Calculated properties

crystal & symmetry & case & functional & result \\
\hline
Ru & P6$_3$/mmc & interstitial carbon atom paired with a substitutional sulfur atom on the ruthenium site, supercell of 96 sites, d$_{pair}$ = 3.68 Å, no host neighbors in common, CN(C–Ru) = 6 & DFT-r2SCAN & relaxation volume difference ΔΩ$_{rel}$ (pair minus sum of isolated defects) 0.4 Å3; largest shift in position of any host atom 0.13 angstrom; Bader charge on C -0.85 e; shortest C-Ru interatomic distance 1.98 angstrom; Bader charge on S -0.52 e; shortest S-Ru interatomic distance 2.30 angstrom \\
Cu & Fm$\bar{3}$m & pair of substitutional Ti and F atoms on the Cu sublattice, 108 sites, pair separation 4.17 Å, site-to-site distance 3.57 Å, zero shared host neighbours & DFT-r2SCAN & relaxation volume difference ΔΩ$_{rel}$ (pair minus sum of isolated defects) 0.6 Å3; largest shift in position of any host atom 0.08 angstrom; Bader charge on Ti 1.38 e; shortest Ti-Cu interatomic distance 2.56 angstrom; offset Δr(Ti) from the lattice site 0.01 angstrom; Bader charge on F -0.75 e \\
Mo & Im$\bar{3}$m & Cl_Mo-N_i pair, supercell of 108 sites, d$_{pair}$ = 2.41 Å, no host neighbors in common, CN(N–Mo) = 5 & DFT-r2SCAN & relaxation volume difference ΔΩ$_{rel}$ (pair minus sum of isolated defects) -1.8 Å3; largest shift in position of any host atom 0.27 angstrom; Bader charge on Cl -0.78 e; shortest Cl-Mo interatomic distance 2.36 angstrom; offset Δr(Cl) from the lattice site 0.97 angstrom; Bader charge on N -1.39 e \\